Ru (P6₃/mmc, hexagonal), cleavage fracture on a (0001) plane decorated with Co_Ru substitutional defects, Γ_Co = 3.95 nm⁻² (1 per 4 primitive 2D cells), cell charge q = 0, cleaved between atomic planes spaced by 2.13 Å; PBEsol on rescaled r2SCAN geometries (remark: not checked against measurements; may be of another magnetic state); energy per unit cross-sectional area to cleave into two relaxed surfaces 5.98 J/m2
Cu (Fm3̄m, cubic), cleavage fracture on a (100) plane decorated with Cd_Cu substitutional defects, Γ_Cd = 3.92 nm⁻² (1 per 4 primitive 2D cells), cell charge q = 0, cleaved between atomic planes spaced by 1.79 Å; r2SCAN+rVV10 on r2SCAN geometries (remark: not checked against measurements); energy per unit cross-sectional area to cleave into two relaxed surfaces 3.39 J/m2